DFT results

| Formula | Space group | System | Method | Remark | Result | lab value |
|---|---|---|---|---|---|---|
| alpha-krypton difluoride | - | under 2 GPa pressure | LDA | doubtful | direction-averaged hole mass mh (harmonic mean) 1.739 m0 | - |
| MgCd₂Te₃ | C2 | - | r2SCAN | - | direction-averaged hole mass mh (harmonic mean) 0.424 m0 | - |
| Ge | P43212 | +0.5% biaxial strain in the (001) plane | r2SCAN+rVV10 | - | direction-averaged hole mass mh (harmonic mean) 0.317 m0; energy relative to the unstrained structure 0.559 meV atom⁻¹; mean in-plane normal stress in the tension-positive convention 0.864 GPa | unstrained Ge (Fd-3m): hole mass 0.28 m_e (298 K) |
| C₁₆H₄I₄N₄ | P1̄ | - | r2SCAN+D3(BJ)-ATM | doubtful | direction-averaged hole mass mh (harmonic mean) 0.994 m0 | - |
| Mg₇S₅Se₂ | R3̄m | - | LDA | - | direction-averaged hole mass mh (harmonic mean) 0.533 m0 | - |
| La₂FeRhO₆ | R3̄ | - | SCAN | doubtful | direction-averaged hole mass mh (harmonic mean) 2.584 m0 | - |
| cubic double perovskite Ba₂BiTaO₆ | - | - | PBEsol | - | direction-averaged hole mass mh (harmonic mean) 0.352 m0 | - |
| C₂H₇N₃S₂ | P1̄ | - | LDA | doubtful | direction-averaged hole mass mh (harmonic mean) 3.718 m0 | - |
| ordered K₀.₆Na₀.₄Br | I4/mmm | in the unit cell of K₃In₂Br₅ | r2SCAN | - | direction-averaged hole mass mh (harmonic mean) 1.741 m0 | - |
| C₆H₆N₂O₂Te | P1̄ | - | mBEEF | - | direction-averaged hole mass mh (harmonic mean) 2.370 m0 | - |
| LiAgC₂ | P6̄m2 | (0001)-plane biaxial strain: -1.5% | PBEsol | - | direction-averaged hole mass mh (harmonic mean) 1.246 m0; energy relative to the unstrained structure 2.317 meV atom⁻¹; mean in-plane normal stress in the tension-positive convention -0.928 GPa | - |
| KYbBr₃ | Pm3̄m | (111)-plane biaxial strain: -0.75% | r2SCAN | doubtful | direction-averaged hole mass mh (harmonic mean) 1.345 m0 | - |